Simulation summary

Ag2Cr3Se6Te (P-62m) by rev-vdW-DF2 -> near-Fermi-level density of states (DOS, window half-width ≈ 0.4 eV) 0.539 states/eV per atom, spin polarization around the Fermi energy 63.73 %, highest spin moment of any atom 0.678 Bohr magnetons
IrAl3 (Pm-3m), (111) surface, 6.7 Å film by r2SCAN (remark: doubtful: it includes the strain energy of another functional's geometry) -> γ_surf 1.06 J m-2
InGaNSb (P3m1) by PBE+D4 -> volume 21.9 Å³ per atom
rhombohedral Fe6LiGe4 (R-3m), (0001) face, 12.8 Å thick layer by PBEsol -> WF 4.88 eV